{"formula": "LuScNb2Si2", "sg": "#46", "xc": "HSE03", "theoretical Eg [eV]": 0.00}
{"formula": "Ba2PtNiS6", "sg": "#225", "case": "at 1 GPa", "xc": "HSE06 hybrid DFT", "theoretical Eg [eV]": 0.00}